monoclinic BiSe2 (C2/m) by r²SCAN+rVV10 → number of 6s electrons per bismuth atom in filled states 2.0, occupied Bi 6s band centre relative to the VBM -10.55 eV, number of 6p electrons per bismuth atom in filled states 2.3, number of 4p electrons per selenium atom in filled states 4.4, occupied Se 4p band centre relative to the VBM -2.62 eV
monoclinic ThPu2Se3 (C2/m) by r²SCAN+rVV10 → number of 6d electrons per thorium atom in filled states 2.7, number of 5f electrons per thorium atom in filled states 0.6, band center ε_5f − EF of occupied Th states -2.00 eV, number of 6d electrons per plutonium atom in filled states 2.2, number of 5f electrons per plutonium atom in filled states 5.6, band center ε_5f − EF of occupied Pu states -0.97 eV
Pd4Zn3Al2 (C2/m) by r2SCAN → number of 4d electrons per palladium atom in filled states 9.4, band center ε_4d − EF of occupied Pd states -3.82 eV, number of 3d electrons per zinc atom in filled states 10, band center ε_3d − EF of occupied Zn states -7.81 eV, number of 3p electrons per aluminum atom in filled states 2.6, band center ε_3p − EF of occupied Al states -4.15 eV
orthorhombic ZnNiCoO(PO4)2 (Pnma) by r²SCAN+U → number of 3p electrons per phosphorus atom in filled states 1.0, occupied P 3p band centre relative to the VBM -5.48 eV, number of 2p electrons per oxygen atom in filled states 5.0, occupied O 2p band centre relative to the VBM -3.37 eV
monoclinic Cs2Cr2USe6 (C2/m) by r²SCAN+rVV10 → number of 5p electrons per cesium atom in filled states 6.0, occupied Cs 5p band centre relative to the VBM -9.42 eV, number of 3d electrons per chromium atom in filled states 4.7, occupied Cr 3d band centre relative to the VBM -2.38 eV, number of 6d electrons per uranium atom in filled states 2.4, number of 5f electrons per uranium atom in filled states 2.9
orthorhombic Y11Pd4Zn9 (Cmmm) by r2SCAN → number of 4d electrons per yttrium atom in filled states 2.4, band center ε_4d − EF of occupied Y states -1.94 eV, number of 4d electrons per palladium atom in filled states 9.3, band center ε_4d − EF of occupied Pd states -3.67 eV, number of 3d electrons per zinc atom in filled states 9.9, band center ε_3d − EF of occupied Zn states -7.19 eV
tetragonal SmVO4 (I4_1/a) by r2SCAN → number of 5d electrons per samarium atom in filled states 1.1, occupied Sm 5d band centre relative to the VBM -2.94 eV, number of 3d electrons per vanadium atom in filled states 2.9, occupied V 3d band centre relative to the VBM -3.24 eV, number of 2p electrons per oxygen atom in filled states 4.8, occupied O 2p band centre relative to the VBM -2.14 eV
orthorhombic Sr3GaAs3 (Cmce) by r²SCAN+rVV10 → number of 4s electrons per gallium atom in filled states 1.1, occupied Ga 4s band centre relative to the VBM -7.10 eV, number of 4p electrons per gallium atom in filled states 2.0, number of 4s electrons per arsenic atom in filled states 1.7, occupied As 4s band centre relative to the VBM -9.80 eV, number of 4p electrons per arsenic atom in filled states 4.5
rhombohedral CsHf2(PO4)3 (R-3c) by r2SCAN → number of 2p electrons per oxygen atom in filled states 5.0, occupied O 2p band centre relative to the VBM -2.59 eV
orthorhombic Ca5NbN5 (Pbcm) by r2SCAN → number of 4d electrons per niobium atom in filled states 3.2, occupied Nb 4d band centre relative to the VBM -2.65 eV, number of 2p electrons per nitrogen atom in filled states 4.6, occupied N 2p band centre relative to the VBM -1.36 eV
monoclinic SrVF4 (C2/c) by r²SCAN+U → number of 3d electrons per vanadium atom in filled states 3.4, occupied V 3d band centre relative to the VBM -0.80 eV, number of 2p electrons per fluorine atom in filled states 5.7, occupied F 2p band centre relative to the VBM -6.00 eV
tetragonal Cs4PaO5 (I4) by r²SCAN+rVV10 → number of 2p electrons per oxygen atom in filled states 4.8, band center ε_2p − EF of occupied O states -1.69 eV
GdMgPt (P-62m) by r2SCAN → number of 5d electrons per gadolinium atom in filled states 2.3, band center ε_5d − EF of occupied Gd states -2.52 eV, number of 4f electrons per gadolinium atom in filled states 7.0, band center ε_4f − EF of occupied Gd states -5.53 eV, number of 5d electrons per platinum atom in filled states 9.2, band center ε_5d − EF of occupied Pt states -3.53 eV
monoclinic Cs2Rb3IO6 (C2/m) by r2SCAN → number of 2p electrons per oxygen atom in filled states 5.2, occupied O 2p band centre relative to the VBM -1.57 eV
tetragonal La2TaIr3Si4 (P-4m2) by r2SCAN → number of 5d electrons per iridium atom in filled states 8.0, band center ε_5d − EF of occupied Ir states -3.14 eV, number of 3p electrons per silicon atom in filled states 2.8, band center ε_3p − EF of occupied Si states -3.67 eV
tetragonal ordered LaNi2Sb1.5P0.5 (P-4m2) by r2SCAN → number of 5d electrons per lanthanum atom in filled states 2.3, band center ε_5d − EF of occupied La states -2.94 eV, number of 4f electrons per lanthanum atom in filled states 0.2, band center ε_4f − EF of occupied La states -1.86 eV, number of 3d electrons per nickel atom in filled states 8.9, band center ε_3d − EF of occupied Ni states -1.97 eV
tetragonal Co2CuGa3 (P4/mmm) by r2SCAN → number of 3d electrons per cobalt atom in filled states 8.0, band center ε_3d − EF of occupied Co states -1.78 eV, number of 3d electrons per copper atom in filled states 9.7, band center ε_3d − EF of occupied Cu states -3.93 eV, number of 4s electrons per gallium atom in filled states 1.1, band center ε_4s − EF of occupied Ga states -7.77 eV
triclinic C10H3Br2Cl2IN2 (P1) by r²SCAN+rVV10 → number of 5p electrons per iodine atom in filled states 4.8, occupied I 5p band centre relative to the VBM -1.40 eV, number of 4p electrons per bromine atom in filled states 5.0, occupied Br 4p band centre relative to the VBM -2.41 eV, number of 3p electrons per chlorine atom in filled states 5.0, occupied Cl 3p band centre relative to the VBM -3.02 eV
monoclinic K2N2Se (C2/c) by r²SCAN+rVV10 → number of 3p electrons per potassium atom in filled states 6.0, occupied K 3p band centre relative to the VBM -13.37 eV, number of 2p electrons per nitrogen atom in filled states 3.1, occupied N 2p band centre relative to the VBM -7.57 eV, number of 4p electrons per selenium atom in filled states 5.3, occupied Se 4p band centre relative to the VBM -0.25 eV
monoclinic PbCPH6Br3 (Pm) by r²SCAN+rVV10 → number of 6s electrons per lead atom in filled states 2.0, occupied Pb 6s band centre relative to the VBM -7.10 eV, number of 6p electrons per lead atom in filled states 1.4, number of 2p electrons per carbon atom in filled states 3.6, number of 3p electrons per phosphorus atom in filled states 2.9, number of 1s electrons per hydrogen atom in filled states 0.7
monoclinic NiFe2(PO4)2 (P2_1/c) by r²SCAN+U → number of 3d electrons per nickel atom in filled states 8.2, occupied Ni 3d band centre relative to the VBM -3.85 eV, number of 3d electrons per iron atom in filled states 6.2, occupied Fe 3d band centre relative to the VBM -3.19 eV, number of 3p electrons per phosphorus atom in filled states 1.0, occupied P 3p band centre relative to the VBM -6.93 eV
orthorhombic La3Ag3In8 (Immm) by r2SCAN → number of 5s electrons per indium atom in filled states 1.1, band center ε_5s − EF of occupied In states -6.09 eV, number of 5p electrons per indium atom in filled states 2.1, band center ε_5p − EF of occupied In states -2.94 eV
Y2Co2Ga (Cmmm) by r2SCAN → number of 4p electrons per gallium atom in filled states 2.4, band center ε_4p − EF of occupied Ga states -1.85 eV
Cr3VTe8 (P-1) by r²SCAN+rVV10 → number of 3d electrons per chromium atom in filled states 5.0, band center ε_3d − EF of occupied Cr states -1.93 eV, number of 3d electrons per vanadium atom in filled states 3.8, band center ε_3d − EF of occupied V states -1.72 eV, number of 5s electrons per tellurium atom in filled states 1.8, band center ε_5s − EF of occupied Te states -10.94 eV